First-principles data

| Compound | Space group | Case | Functional | Remark | Result |
|---|---|---|---|---|---|
| Sr<sub>2</sub>ZrSnO<sub>6</sub> | C2/m, no. 12 | - | DFT-PBE | doubtful | hole mass (harmonic mean over directions) 2.125 m_e |
| KSn2Cl5 | I4/mcm | at 2 GPa | DFT-PBE | - | static dielectric constant 46 |
| LaH3 | Fm-3m | -0.5% uniaxial strain along [110] | revPBE | - | lowest optical phonon at the zone centre (negative if imaginary) 274.0 cm⁻¹ |
| In<sub>4</sub>NPAs<sub>2</sub> | P1, no. 1 | ordered P1 structure with 50% unlike-atom pairs | r2SCAN+D3(BJ)-ATM | doubtful: it includes the strain energy of another functional's geometry | formation energy -0.2 eV/atom |